First-principles data

Task: estimate the HISS result for In2Ga2STe2Se (Pm).
Answer: calculated bandgap energy 1.41 eV

Task: estimate the MACE-MPA-0+D3(BJ) (machine-learned potential) result for Pb₃SnO₆ (R3̄).
Answer: V/N 14.7 Å³/atom

Task: estimate the DFT (r2SCAN) result for Y2Ir3Ga (R-3m).
Answer: formation energy from the elements -0.91 eV atom⁻¹

Q: What does HSE06+D3 give for SiAsS (P1̄)?
A: The min. optical phonon freq. at Γ (imag. as negative) is 114.4 1/cm.